Relaxed structures from a DFT study of an ordered monolayer of the alkyne C6H10 (R-C≡CH → RCC* + ½ H2, R = butyl) on bare NiAl(110)

They can include metastable forms, forms that only their symmetry keeps from distorting, and reference structures, such as a clean host or a free molecule. Many lattices were held, and may come from another functional. Learned potentials proposed many of the starting structures, and made any amorphous part.

A slab (8 Al, 6 C, 9 H and 8 Ni atoms), relaxed in rev-vdW-DF2 with the first 8 atoms held:
31
Lattice="5.7149 0 0 0 4.0411 0 0 0 30" pbc="T T F"
Al 1.429 0 1
Al 4.286 0 1
Ni 0 2.021 1
Ni 2.857 2.021 1
Ni 0 0 3.021
Ni 2.857 0 3.021
Al 1.429 2.021 3.021
Al 4.286 2.021 3.021
Al 4.279 0.021 5.042
Al 1.44 0.032 5.052
Ni 0.029 2.043 5.084
Ni 2.824 2.058 5.105
Al 4.291 1.993 7.108
Ni 2.973 3.997 7.113
Ni 5.663 3.995 7.062
Al 1.426 2.067 7.151
C 1.247 0.25 8.32
C 2.29 0.842 8.863
H 4.316 2.67 9.827
H 4.831 1.024 10.232
C 2.675 1.307 10.233
C 4.095 1.809 10.489
H 1.964 2.109 10.509
H 2.462 0.47 10.928
H 0.238 3.543 11.606
C 4.241 2.238 11.953
H 3.486 3.018 12.17
H 0.662 1.952 12.288
C 5.63 2.761 12.315
H 3.985 1.387 12.611
H 5.647 3.195 13.327

A slab (8 Al, 6 C, 9 H and 8 Ni atoms), relaxed in rev-vdW-DF2 with the first 8 atoms held:
31
Lattice="-2.8575 4.0411 0 -2.8575 -4.0411 0 0 0 30" pbc="T T F"
Ni -2.857 -2.02 1
Al -4.286 0 1
Al -1.429 0 1
Ni -2.857 2.021 1
Al -1.429 -2.021 3.021
Ni -2.857 0 3.021
Ni 0 0 3.021
Al -1.429 2.021 3.021
Al -1.429 0.041 5.007
Ni -2.853 -1.973 5.088
Al -4.286 0.045 5.053
Ni -2.862 2.07 5.092
Ni -2.782 0.082 7.042
Ni -0.073 0.072 7.042
Al -4.285 -1.859 7.079
Al -4.291 1.903 7.15
C -1.438 -0.656 8.36
C -1.402 0.654 8.633
H -4.074 -1.564 9.798
C -1.386 1.395 9.956
H -3.539 1.482 10.104
H -3.375 -3.016 10.536
C -2.685 1.199 10.748
H -2.807 0.127 10.99
H -2.532 3.098 11.759
C -2.715 2.04 12.025
H -2.019 -1.76 12.146
H -1.881 1.74 12.688
C -4.043 1.925 12.774
H -4.256 0.878 13.049
H -1.185 -1.52 13.7

A slab (8 Al, 6 C, 9 H and 8 Ni atoms), relaxed in rev-vdW-DF2 with the first 8 atoms held:
31
Lattice="-2.8575 4.0411 0 -2.8575 -4.0411 0 0 0 30" pbc="T T F"
Ni -2.857 -2.02 1
Al -4.286 0 1
Al -1.429 0 1
Ni -2.857 2.021 1
Al -1.429 -2.021 3.021
Ni -2.857 0 3.021
Ni 0 0 3.021
Al -1.429 2.021 3.021
Al -4.288 0.017 5.039
Al -1.433 0.016 5.045
Ni -2.866 -2.002 5.078
Ni -2.842 2.038 5.075
Ni -5.669 -0.036 7.104
Ni -2.961 -0.047 7.075
Al -4.286 2.018 7.064
Al -1.427 2.011 7.153
C -1.257 0.205 8.391
C -2.384 0.598 8.915
H -3.398 2.019 10.12
H -4.058 0.383 10.173
C -3.107 0.947 10.162
H -3.303 -2.511 10.702
H -1.943 -0.384 11.404
C -2.286 0.666 11.429
C -3.942 -2.452 11.603
H -4.299 -1.407 11.661
H -2.951 0.759 12.308
H -2.74 -3.824 12.797
C -3.128 -2.793 12.851
H -2.269 -2.116 12.978
H -3.747 -2.721 13.76

A slab (20 Al, 12 C, 18 H and 20 Ni atoms), relaxed in rev-vdW-DF2 with the first 20 atoms held:
70
Lattice="2.8575 8.0821 0 -5.7149 4.0411 0 0 0 30" pbc="T T F"
Ni -2.857 2.021 1
Ni 0 2.021 1
Al -4.286 4.041 1
Al -1.429 4.041 1
Al 1.429 4.041 1
Ni -2.857 6.062 1
Ni 0 6.062 1
Al -1.429 8.082 1
Al 1.429 8.082 1
Ni -2.858 10.103 1
Ni 0 0 3.021
Al -1.429 2.021 3.021
Ni -2.857 4.041 3.021
Ni 0 4.041 3.021
Al -4.286 6.062 3.021
Al -1.429 6.062 3.021
Al 1.429 6.062 3.021
Ni -2.857 8.082 3.021
Ni 0 8.082 3.021
Al -1.429 10.103 3.021
Al -4.288 4.049 4.999
Al -4.278 8.085 5.031
Al 1.423 8.068 5.036
Ni -2.821 10.087 5.015
Ni -2.838 2.009 5.136
Ni -0.042 2.035 5.05
Al -1.441 4.032 5.1
Ni -0.044 6.049 5.109
Ni -2.836 6.061 5.068
Al -1.409 8.083 5.055
Ni -5.684 4.046 6.945
Ni -3.087 4.044 7.082
Ni 0.167 4.148 7.056
Al -4.351 6.091 7.092
Al 1.503 6.1 7.082
Ni -2.897 8.067 7.069
Ni 0.149 8.103 7.113
Al -1.471 6.056 7.184
Al -1.473 10.086 7.151
Al -1.405 2.005 7.251
C -1.505 4.269 8.131
C -1.577 7.928 8.361
C -0.823 3.278 8.757
C -0.458 7.779 9.006
H 2.222 7.293 9.647
H -3.995 6.678 9.738
H 1.28 5.813 9.866
H -5.062 5.28 9.954
C -0.326 3.159 10.171
C 1.487 6.805 10.316
C 0.201 7.635 10.324
C -4.831 6.286 10.354
H -0.093 4.173 10.554
H 0.435 8.657 10.688
H -1.166 2.786 10.794
H -0.525 7.21 11.044
H -1.593 10.299 10.955
H -2.541 8.819 11.194
H -2.291 5.683 11.295
H -3.321 4.264 11.559
C -2.332 9.816 11.618
C 2.104 6.608 11.698
C -4.353 6.17 11.8
C -3.111 5.286 11.918
H 2.322 7.595 12.149
H -4.134 7.179 12.198
H 0.548 1.724 12.431
H 1.375 6.117 12.369
H -1.867 9.678 12.607
H -2.751 5.216 12.956

A slab (20 Al, 12 C, 18 H and 20 Ni atoms), relaxed in rev-vdW-DF2 with the first 20 atoms held:
70
Lattice="-8.5724 8.0821 0 -2.8575 -4.0411 0 0 0 30" pbc="T T F"
Ni -2.857 -2.02 1
Al -4.286 0 1
Al -1.429 0 1
Ni -8.572 2.021 1
Ni -5.715 2.021 1
Ni -2.858 2.021 1
Al -10.001 4.041 1
Al -7.144 4.041 1
Al -4.286 4.041 1
Ni -8.572 6.062 1
Al -4.286 -2.021 3.021
Al -1.429 -2.021 3.021
Ni -5.715 0 3.021
Ni -2.857 0 3.021
Ni 0 0 3.021
Al -7.144 2.021 3.021
Al -4.286 2.021 3.021
Ni -8.572 4.041 3.021
Ni -5.715 4.041 3.021
Al -7.144 6.062 3.021
Ni -2.862 -2.063 5.05
Al -7.15 4.034 5.037
Al -7.114 0.027 5.055
Al -4.262 0.007 5.051
Al -1.44 -0.008 5.061
Ni -8.574 2.013 5.085
Ni -5.702 2.053 5.089
Ni -2.842 2.063 5.053
Al -10.033 4.001 5.058
Ni -8.592 6.016 5.089
Ni -2.856 -0.005 7.033
Ni -5.76 3.998 7.049
Al -1.482 -2.033 7.111
Ni -5.56 -0.017 7.088
Ni -0.144 0.003 7.131
Al -4.233 2.028 7.118
Ni -8.55 4.059 7.067
Al -7.149 6.011 7.139
Al -4.285 -2.03 7.194
Al -7.145 2.043 7.153
C -7.307 0.189 8.318
C -9.825 3.769 8.363
C -6.258 0.747 8.865
C -8.047 7.346 8.924
H -4.102 -0.501 9.925
H -4.875 1.887 10.031
H -9.448 6.158 9.995
H -6.289 5.464 10.056
C -5.588 1.05 10.157
C -8.707 6.957 10.193
H -0.727 -0.252 10.534
H -7.639 4.458 10.57
C -4.845 -0.19 10.685
H -5.565 -1.026 10.777
H -6.348 1.38 10.889
C -6.942 5.244 10.92
C -7.735 6.498 11.292
H -9.895 3.282 11.532
H -2.68 -1.549 11.772
H -5.492 3.846 11.765
H -3.425 0.874 11.915
C -4.148 0.045 12.023
C -6.094 4.715 12.076
H -8.326 6.307 12.208
H -8.259 1.448 12.449
C -3.424 -1.211 12.513
H -4.133 -2.039 12.672
H -4.885 0.373 12.78
H -6.724 4.402 12.925
H -2.898 -1.033 13.464

A slab (20 Al, 12 C, 18 H and 20 Ni atoms), relaxed in rev-vdW-DF2 with the first 20 atoms held:
70
Lattice="-8.5724 8.0821 0 -2.8575 -4.0411 0 0 0 30" pbc="T T F"
Ni -2.857 -2.02 1
Al -4.286 0 1
Al -1.429 0 1
Ni -8.572 2.021 1
Ni -5.715 2.021 1
Ni -2.858 2.021 1
Al -10.001 4.041 1
Al -7.144 4.041 1
Al -4.286 4.041 1
Ni -8.572 6.062 1
Al -4.286 -2.021 3.021
Al -1.429 -2.021 3.021
Ni -5.715 0 3.021
Ni -2.857 0 3.021
Ni 0 0 3.021
Al -7.144 2.021 3.021
Al -4.286 2.021 3.021
Ni -8.572 4.041 3.021
Ni -5.715 4.041 3.021
Al -7.144 6.062 3.021
Al -4.27 0.016 5.025
Ni -8.567 6.102 5.044
Ni -2.835 -1.971 5.085
Al -1.391 0.044 5.054
Ni -8.595 1.973 5.064
Ni -5.741 1.987 5.085
Ni -2.844 2.042 5.076
Al -9.992 4.047 5.068
Al -7.173 4.03 5.066
Al -4.324 4.015 5.061
Ni -5.638 0.057 7.03
Ni -8.587 4.026 7.049
Al -4.271 -1.95 7.142
Ni -2.862 -0.007 7.053
Al -7.21 1.981 7.137
Al -4.262 2.014 7.106
Ni -11.306 4.047 7.136
Al -9.95 6.066 7.103
Ni -5.919 4.041 7.153
Al -7.17 6.064 7.204
C -4.126 3.88 8.273
C -1.613 0.297 8.368
C -5.112 3.229 8.845
C -3.417 -3.218 8.924
H -9.444 4.344 9.907
H -2.37 -1.739 10.031
H -6.413 1.978 9.992
H -4.077 1.025 10.076
C -5.53 2.626 10.138
H -8.337 6.593 10.079
C -2.781 -2.755 10.185
H -8.837 1.956 10.656
C -10.238 4.39 10.678
C -4.397 1.814 10.784
H -5.851 3.444 10.813
H -3.519 2.473 10.933
H -3.571 -2.671 10.957
C -7.869 7.021 10.987
C -6.739 6.105 11.45
H -9.787 4.837 11.582
H -7.115 5.099 11.698
H -8.665 7.067 11.755
H -5.68 0.516 11.935
H -3.316 -0.409 12.061
C -4.81 1.177 12.109
H -9.093 2.467 12.345
C -3.672 0.379 12.745
H -5.153 1.962 12.809
H -2.812 1.033 12.973
H -3.985 -0.102 13.685

A slab (20 Al and 20 Ni atoms), relaxed in rev-vdW-DF2 with the first 20 atoms held:
40
Lattice="-8.5724 8.0821 0 -2.8575 -4.0411 0 0 0 30" pbc="T T F"
Ni -2.857 -2.02 1
Al -4.286 0 1
Al -1.429 0 1
Ni -8.572 2.021 1
Ni -5.715 2.021 1
Ni -2.858 2.021 1
Al -10.001 4.041 1
Al -7.144 4.041 1
Al -4.286 4.041 1
Ni -8.572 6.062 1
Al -4.286 -2.021 3.021
Al -1.429 -2.021 3.021
Ni -5.715 0 3.021
Ni -2.857 0 3.021
Ni 0 0 3.021
Al -7.144 2.021 3.021
Al -4.286 2.021 3.021
Ni -8.572 4.041 3.021
Ni -5.715 4.041 3.021
Al -7.144 6.062 3.021
Ni -2.855 -2.02 5.037
Ni -8.572 2.02 5.036
Ni -5.715 2.02 5.037
Ni -2.858 2.021 5.036
Ni -8.574 6.062 5.036
Al -4.286 0 5.072
Al -1.428 0.001 5.073
Al -10.001 4.04 5.072
Al -7.144 4.041 5.072
Al -4.286 4.041 5.073
Ni -5.715 -0.001 7.009
Ni -2.857 0 7.01
Ni -11.428 4.04 7.012
Ni -8.574 4.041 7.01
Ni -5.716 4.041 7.011
Al -4.286 -2.021 7.204
Al -1.429 -2.02 7.204
Al -7.144 2.02 7.203
Al -4.286 2.021 7.203
Al -7.144 6.061 7.204
